[r²SCAN with independent particles and HSE06's gap, at long wavelengths] BeCd4S5 (I-4), gap: HSE06, wavelength: 589, thickness: 30: static refractive index in the independent-particle approximation = 2.30, IPA birefringence Δn(0) in the static limit = 0.009